Computed values

Within spin-polarized r2SCAN+rVV10 on geometries relaxed without spin, a RuAl(110)/Pca2_1-Hf$_{0.5}$Zr$_{0.5}$O$_2$(001)/RuAl(110) heterostructure under short-circuit boundary conditions (8 cation planes thick, ordered alloy, CsCl-type RuAl strained to fit the film, abrupt single-domain model, polarization counted from cubic fluorite, with 1 O removed for each outermost cation at its top interface, polarized away from the top interface) (remark: not checked against measurements; includes any change in the interface's reconstruction) is found to have a reduction energy of the stoichiometric interface (relative to O$_2$ at 0 K, uncorrected) of 3.92 eV per O removed.
(001)-oriented polar orthorhombic HfO$_2$ (space group Pca2_1) between short-circuited (110)-oriented molybdenum electrodes (8 cation planes thick, bcc Mo strained to fit the film, abrupt single-domain model, polarization counted from cubic fluorite, with 1/2 O removed for each outermost cation at its top interface, polarized toward the top interface) was studied in LDA on r2SCAN+rVV10 geometries (remark: not checked against measurements; includes any change in the interface's reconstruction), where its reduction energy of the stoichiometric interface (relative to O$_2$ at 0 K, uncorrected) equals 5.06 eV per O removed.